First-principles data

Crystal & Symmetry & Case & Theory & Remark & Result \\
\hline
TiRu6Ge6 & P6/mmm, No. 191 & constrained to the TiCo6Ge6 lattice & r²SCAN+rVV10 & - & N(E) within ~0.4 eV of EF 0.688 states/eV per atom; spin polarization around the Fermi energy -0.74 %; highest spin magnetic moment among all atomic sites 0.771 Bohr magnetons \\
CrPt3Se8 & C2/m, No. 12 & - & rev-vdW-DF2 & - & N(E) within ~0.4 eV of EF 0.278 states/eV per atom; spin polarization around the Fermi energy 16.05 %; highest spin magnetic moment among all atomic sites 2.752 Bohr magnetons \\
Ag2InSeS2 & Cc, No. 9 & (001) in-plane biaxial strain of +2% & r²SCAN & doubtful: the average over energy may be far from the value at the Fermi level itself, and can even change the other way & N(E) within ~0.4 eV of EF 0.483 states/eV per atom \\
NbMoSi2C4 & P3m1, No. 156 & P3m1 atomic arrangement with 10% mixed pairs & r²SCAN & doubtful: the average over energy may be far from the value at the Fermi level itself, and can even change the other way & N(E) within ~0.4 eV of EF 0.375 states/eV per atom \\